Calculated properties

Compound	System	Theory	Remark	Result
gas-phase CH3CHNHCH(CH3)2⁺ production via e⁻ + HNiPr2 → CH3CHNHCH(CH3)2⁺ + CH3 + 2e⁻	parent molecule: diisopropylamine	ωB97M-V//ωB97X-D3(BJ)	-	0 K thermochemical threshold energy 8.50 eV
low quartz (silica)	H_i-C_O pair, spin magnetic moments of 0 and 1 μB in charge states +1 and 0, respectively	HSE06 + one-dimensional multiphonon theory	such values missed their lab check badly, and real capture can be far faster	hole trapping cross-section at 300 K, direct multiphonon mechanism, trap charge 0 before capture 3e-17 cm²; hole trapping cross-section at 150 K, direct multiphonon mechanism, trap charge 0 before capture 3.6e-17 cm²; hole trapping cross-section at 450 K, direct multiphonon mechanism, trap charge 0 before capture 3e-17 cm²; C_p (300 K, direct multiphonon capture, defect charge q = 0 before capture) 1.7e-10 cm³/s; apparent activation energy E_σ for hole capture at charge 0, from the cross-section near 300 K 0.00 eV
anion dissociation (SiH3O⁻ → Si(O)H2 + H⁻, gas phase)	parent molecule: siloxy radical	ωB97M-V//ωB97X-D3(BJ)	not checked against measurements	reaction energy for dissociation at 0 K 3.68 eV
F⁻ formation from gaseous IrOF2 by electron-induced ion-pair dissociation, leaving IrOF⁺	-	PBE0-D3(BJ)//ωB97X-D3(BJ)	not checked against measurements	0 K thermochemical threshold energy 10.67 eV
gaseous HfCl3(NHtBu)	name: (tert-butylamido)trichlorohafnium	ωB97M-V//ωB97X-D3(BJ)	-	weight of Hf-centered 5d orbitals in the relaxed anion's excess-electron orbital 59 %; weight of Hf-centered 6s orbitals in the relaxed anion's excess-electron orbital 22 %; weight of Cl-centered 3p orbitals in the relaxed anion's excess-electron orbital 8 %; share of the attached electron's orbital in the relaxed anion not accounted for by the isolated atoms' occupied shells 9 %; r_rms of the extra electron's orbital in the relaxed anion 1.8 Å
one K atom on free-standing monolayer 1H-MoS2 with a 21.8° tilt boundary of pentagons and heptagons, with S-S bonds	-	r²SCAN+rVV10	this method missed its lab check	−ΔE_ads at the most stable site, relative to the free atom 3.13 eV; ΔE_TS for atom permeation, referenced to the gas-phase atom 3.73 eV; E_f at the lowest-energy site (μ_K = bulk K) -2.21 eV; energy relative to bulk K at the transition state for passing through 4.65 eV; most favourable site energy, adatom on the perfect sheet taken as zero -1.19 eV; energy of the penetration transition state referenced to the adatom on the pristine sheet 5.67 eV
S in place of one Si atom 2.7 Å below the Si-terminated IrSi(011) surface	axes b < a < c	RPBE on rescaled rev-vdW-DF2 geometries	the same calculation in rev-vdW-DF2 missed its lab check on pure metals	substitutional formation energy E_f (μ_S from gaseous H2S minus H2, μ_Si from bulk solid Si) 2.59 eV
β-Si3N4(0001) with 6.0 NH2 and 6.0 NH per nm²	etch step (*N)2(*NH)SnF + H2O(g) → (*N)2SnF(OH)···*NH2 (H2O adding across the Sn-N back bond (to *NH); Sn in place of the reacting Si atom), 1.50 nm² cell	HSE06-D3(BJ)//r²SCAN+rVV10 with a ωB97M-V cluster correction	not checked against measurements	ΔE_ads prior to reaction (< 0 when bound) -0.46 eV; energy of the product state with respect to the non-interacting reactants -0.80 eV
InF3 surface with (01-12) orientation	reaction In* + 3 F* + 2 CO(g) → In vacancy + InF3(CO)2(g) at a top In atom (originally bonded to 6 F), cell area 1.17 nm²	HSE06-D3(BJ)//r²SCAN+rVV10	not checked against measurements	overall ΔE per removed atom 3.96 eV
surface decomposition of CH3NH* to CH3N* + H* on the Si termination of TaSi2(10-12)	-	harmonic transition-state theory on r²SCAN+rVV10//rev-vdW-DF2	the same calculation in rev-vdW-DF2 missed its lab check on barriers	log10 of the rate constant of the forward reaction in s⁻¹ at 200 °C 1.0; log10 of the rate constant of the forward reaction in s⁻¹ at 300 °C 3.2; log10 of the rate constant of the forward reaction in s⁻¹ at 400 °C 4.8; log10 k_b (s⁻¹ per site, unit coverages) at 300 °C 0.6
pristine (110) facet of W	ordered monolayer of the carboxylic acid C13H10O2 (R-COOH → RCOO* + ½ H2, R = biphenyl-4-yl), 1-molecule cell, 3.54 molecules/nm²	r²SCAN+rVV10 on rev-vdW-DF2 geometries	not checked against measurements	Φ_bare 5.01 eV
holes self-trapped as a peroxide in the +2 charge state in amorphous indium zinc oxide (In:Zn atomic ratio 1:3)	on atoms within a few Å of an O site at the VBM, initial O–Zn bond lengths 1.91, 1.93, 1.97 and 2.18 Å	HSE06 (relaxed in HSE06)	a learned potential made the glass; not checked against measurements, and a related check on crystals missed; one site in one model	U_eff -0.37 eV
H3PO4 attack on cluster-modeled low-k organosilicate (Si(CH3)2(OH)-OSi(OH)3) in water with Si-O bond rupture	3 extra explicit H2O, [etchant] = 1 M, direct route, no adduct	ωB97M-V/C-PCM//B3LYP-D4	this method missed its lab check; the change with temperature is unreliable	base-10 logarithm of the per-bond Eyring rate in s⁻¹ at 80 °C and an etchant concentration of 1 mol L⁻¹ -3.0; base-10 logarithm of the per-bond Eyring rate in s⁻¹ at 160 °C and an etchant concentration of 1 mol L⁻¹ -2.1
an isolated pair of neutral S and Zr atoms	lowest electronic state found, spin-unrestricted	scalar-relativistic r²SCAN	-	net number of unpaired spins at a separation of 0.2 Å 0.00; net number of unpaired spins at a separation of 0.25 Å 0.00; net number of unpaired spins at a separation of 0.3 Å 0.00; net number of unpaired spins at a separation of 0.35 Å 0.00; net number of unpaired spins at a separation of 0.4 Å 2; net number of unpaired spins at a separation of 0.45 Å 0.00
Sb-substituted SnO2 (P42/mnm, 3.12% of the Sn sublattice, dopant concentration 8.6×10²⁰ cm⁻³)	neutral dopants in a periodic supercell, undoped r2SCAN lattice parameters, without SOC	TASK on r²SCAN geometries	the same calculation in HSE06 missed its lab check	height of the Fermi level above the valence band top 3.522 eV; blue shift of the absorption edge 1.035 eV; electron conductivity effective mass 0.391 m0; unscreened Drude plasma energy 1.74 eV
an O vacancy holding one H in amorphous Ga-Zn oxide (Ga:Zn = 1:5)	charge -1, with H bonded to Zn at 1.72 Å, Zn at 1.80 Å, and 2.75 Å from the nearest O	r2SCAN	a learned potential made the glass; this method's wavenumbers just missed their lab check	largest harmonic wavenumber of the hydrogen vibrations 1415 cm-1; Bader charge on H -0.46 e